DFT results

YNi4B (P6/mmm), +3.6% biaxial strain in the (10-10) plane, other dimensions held | PET-OMAD-S (machine-learned potential) | E(ε) − E(0) 34.58 meV per atom | average in-plane normal stress (+ tensile, − compressive) 11.79 GPa
Fe3CoB4 (Imm2), -0.5% strain applied along the [100] axis | MACE-MPA-0 (machine-learned potential) | E(ε) − E(0) 0.149 meV per atom | uniaxial stress (tension positive) -1.224 GPa
Ge2BiSb3Te8 (Cm), -0.8% strain applied along the [100] axis | GGA-PBEsol | E(ε) − E(0) 0.296 meV per atom | uniaxial stress (tension positive) -0.376 GPa
WSSe (P-6m2), (0001) biaxial strain, ε∥ = +2.4%, ε⊥ = 0 | r²SCAN+D3(BJ) | E(ε) − E(0) 18.27 meV per atom | average in-plane normal stress (+ tensile, − compressive) 6.013 GPa
Ta2CoNiSi2 (R3m), +2.25% shear strain between [11-20] and [1-100] | PET-OMat-S (machine-learned potential) | E(ε) − E(0) 2.270 meV per atom | tangential stress 2.121 GPa
cubic BaZrO3 (Pm-3m), -3% equibiaxial strain in (001) | GGA-PBE | E(ε) − E(0) 31.51 meV per atom | average in-plane normal stress (+ tensile, − compressive) -11.55 GPa
YBa2Cu3O7 (Pmmm), +2% strain along [100], no Poisson relaxation | PET-MAD-S 1.6 (machine-learned potential) | E(ε) − E(0) 3.928 meV per atom | uniaxial stress (tension positive) 4.585 GPa
MoSe2, two-dimensional (2D) nanosheet, uniaxially strained in-plane by -1.2%, normal to a shortest lattice vector | GFN1-xTB (tight binding) | E(ε) − E(0) 1.113 meV per atom | uniaxial stress (tension positive) -0.925 N/m
ZrN (P63/mmc), +3% biaxial strain in the (0001) plane, other dimensions held | PET-OMAD-S (machine-learned potential) | E(ε) − E(0) 34.58 meV per atom | average in-plane normal stress (+ tensile, − compressive) 15.08 GPa
Ta3W2C5 (Immm), -0.5% equibiaxial strain in (001) | MACE-MPA-0 (machine-learned potential) | E(ε) − E(0) 1.103 meV per atom | average in-plane normal stress (+ tensile, − compressive) -3.260 GPa
Fe3C (Pnma), (001) biaxial strain, ε∥ = -2.4%, ε⊥ = 0 | PET-OMat-S (machine-learned potential) | E(ε) − E(0) 12.66 meV per atom | average in-plane normal stress (+ tensile, − compressive) -8.691 GPa
bct Sn (I4/mmm), +1.2% equibiaxial strain in (110) | r²SCAN (remark: doubtful) | E(ε) − E(0) 0.946 meV per atom
Au2AgSn (P-6m2), (0001) biaxial strain, ε∥ = +2%, ε⊥ = 0 | PET-OMAD-S (machine-learned potential) | E(ε) − E(0) 8.815 meV per atom | average in-plane normal stress (+ tensile, − compressive) 3.203 GPa
ScBiMn2O6 (R3), +2.4% strain applied along the [0001] axis | MACE-MPA-0 (machine-learned potential) | E(ε) − E(0) 3.073 meV per atom | uniaxial stress (tension positive) 3.286 GPa
ZnSiO3 (Ibam), -1.2% strain applied along the [001] axis | PET-OMat-S (machine-learned potential) | E(ε) − E(0) 1.112 meV per atom | uniaxial stress (tension positive) -2.014 GPa
SiGeO4 (Cmmm), +1.5% strain applied along the [001] axis | PET-OMAD-S (machine-learned potential) | E(ε) − E(0) 2.847 meV per atom | uniaxial stress (tension positive) 6.939 GPa
B27 FeB, -2.4% equibiaxial strain in (100) | GGA-PBE (remark: doubtful) | E(ε) − E(0) 13.04 meV per atom
ScZnAlO4 (R3m), -1% equibiaxial strain in (0001) | rigid-ion Morse (force field) | E(ε) − E(0) 2.040 meV per atom | average in-plane normal stress (+ tensile, − compressive) -3.147 GPa
Tl2Ga2SbBi3 (Pm), -2.4% equibiaxial strain in (001) | PET-OMat-S (machine-learned potential) (remark: doubtful: it relaxed to a cell whose proportions differ from the given one's by over 8%) | E(ε) − E(0) 2.922 meV per atom | average in-plane normal stress (+ tensile, − compressive) -0.645 GPa
In2Ga2N3As (Pm), +1.5% strain along [100], no Poisson relaxation | PET-OMAD-S (machine-learned potential) | E(ε) − E(0) 2.351 meV per atom | uniaxial stress (tension positive) 3.098 GPa
Pb4C3Ge (P-4m2), +3% equibiaxial strain in (001) | revPBE+D3(BJ) (remark: doubtful) | E(ε) − E(0) 9.397 meV per atom
Hf2Si2SO7 (Cm), +1.8% shear strain between [100] and [010] | MACE-MPA-0 (machine-learned potential) | E(ε) − E(0) 0.552 meV per atom | tangential stress 0.786 GPa
spinel HgCr2S4, -3% strain along [110], no Poisson relaxation | PET-OMat-S (machine-learned potential) | E(ε) − E(0) 7.122 meV per atom | uniaxial stress (tension positive) -3.991 GPa
demicheleite-(Cl) (BiSCl), -1.5% equibiaxial strain in (001) | PBE+D3(BJ) | E(ε) − E(0) 1.406 meV per atom | average in-plane normal stress (+ tensile, − compressive) -0.568 GPa